First-principles data

Task: estimate the DFT-r2SCAN result for a neutral Ge-site vacancy (VGe) (site 6 of 6) in orthorhombic Ge<sub>3</sub>Si<sub>2</sub>Sn [Pmm2] (cell size N<sub>atoms</sub> = 24).
Answer: mean outward shift of the defect site's first shell of neighbours -0.197 Å and largest shift of a host atom 0.377 Å

Q: What does DFT-r2SCAN give for a neutral O vacancy (next to 2 Fe) in LiSr4Fe3O12 [Im-3m] (40-atom cell)?
A: The mean outward shift of the defect site's first shell of neighbours is 0.097 Å and the largest shift of a host atom is 0.230 Å.

Q: What does r2SCAN+rVV10 give for a neutral Mo vacancy in MoSeTe [P63mc] (24-atom cell)?
A: The mean outward shift of the defect site's first shell of neighbours is -0.049 Å and the largest shift of a host atom is 0.135 Å.

Q: What does DFT-r2SCAN give for a neutral As-on-Sb antisite (AsSb) (site 2 of 2) in monoclinic As<sub>4</sub>Ga<sub>7</sub>PSb<sub>2</sub> [C2] (cell size N<sub>atoms</sub> = 28)?
A: The mean outward shift of the defect site's first shell of neighbours is -0.124 Å and the largest shift of a host atom is 0.131 Å.

Task: estimate the DFT-PBEsol result for a neutral Co-site vacancy (VCo) (next to 11 Co and 1 Rh) in tetragonal RhCo<sub>8</sub> intermetallic [I4/mmm] (cell size N<sub>atoms</sub> = 27).
Answer: mean outward shift of the defect site's first shell of neighbours -0.004 Å and largest shift of a host atom 0.108 Å

Task: estimate the DFT-r2SCAN result for a neutral Ge-site vacancy (VGe) (site 2 of 2) in tetragonal Ge<sub>5</sub>La<sub>8</sub>Sb [I-4] (cell size N<sub>atoms</sub> = 28).
Answer: mean outward shift of the defect site's first shell of neighbours 0.081 Å and largest shift of a host atom 0.157 Å

Q: What does DFT-r2SCAN give for a neutral Hf-site vacancy (VHf) in rhombohedral Mg<sub>3</sub>Hf<sub>2</sub> intermetallic [R-3m] (cell size N<sub>atoms</sub> = 35)?
A: The mean outward shift of the defect site's first shell of neighbours is 0.008 Å and the largest shift of a host atom is 0.065 Å.

Task: estimate the DFT-r2SCAN result for a neutral vanadium-site vacancy (v<sub>V</sub>) in rhombohedral VZn<sub>3</sub>Ga<sub>3</sub> intermetallic [R-3m] (cell size N<sub>atoms</sub> = 28).
Answer: mean outward shift of the defect site's first shell of neighbours -0.052 Å and largest shift of a host atom 0.064 Å

Q: What does DFT-r2SCAN give for a neutral As-site vacancy (VAs) (site 4 of 4) in monoclinic As<sub>4</sub>Ga<sub>4</sub>InSb [Cm] (cell size N<sub>atoms</sub> = 30)?
A: The mean outward shift of the defect site's first shell of neighbours is -0.148 Å and the largest shift of a host atom is 0.756 Å.

Q: What does DFT-r2SCAN give for a neutral Ga-on-Zn antisite (site 3 of 3) in La2Zn4GaAl3 [P-4m2] (30-atom cell)?
A: The mean outward shift of the defect site's first shell of neighbours is 0.034 Å and the largest shift of a host atom is 0.065 Å.

Task: estimate the DFT-r2SCAN result for a neutral V vacancy in VTe4 [Cccm] (30-atom cell).
Answer: mean outward shift of the defect site's first shell of neighbours -0.034 Å and largest shift of a host atom 0.447 Å

Q: What does DFT-r2SCAN give for a neutral N-site vacancy (VN) (site 6 of 6) in trigonal gallium aluminum nitride (GaAl<sub>5</sub>N<sub>6</sub>) [P3m1] (cell size N<sub>atoms</sub> = 48)?
A: The mean outward shift of the defect site's first shell of neighbours is -0.038 Å and the largest shift of a host atom is 0.086 Å.

Task: estimate the DFT-r2SCAN result for a neutral P vacancy (6-fold site) in YRu6P4 [P-6m2] (33-atom cell).
Answer: mean outward shift of the defect site's first shell of neighbours -0.003 Å and largest shift of a host atom 0.061 Å

Q: What does DFT-r2SCAN give for a neutral Pt-on-Ni antisite in Sr2PtNiO6 [R-3] (40-atom cell)?
A: The mean outward shift of the defect site's first shell of neighbours is 0.070 Å and the largest shift of a host atom is 0.143 Å.

Q: What does DFT-r2SCAN give for a neutral Cr-on-Nb antisite (CrNb) in rhombohedral Nb<sub>2</sub>CrFe<sub>3</sub> intermetallic [R-3m] (cell size N<sub>atoms</sub> = 24) (remark: doubtful)?
A: The mean outward shift of the defect site's first shell of neighbours is -0.028 Å and the largest shift of a host atom is 0.070 Å.

Q: What does DFT-r2SCAN give for a neutral Sb-site vacancy (VSb) in monoclinic In<sub>5</sub>P<sub>3</sub>Sb<sub>2</sub> [C2] (cell size N<sub>atoms</sub> = 30)?
A: The mean outward shift of the defect site's first shell of neighbours is -0.287 Å and the largest shift of a host atom is 0.851 Å.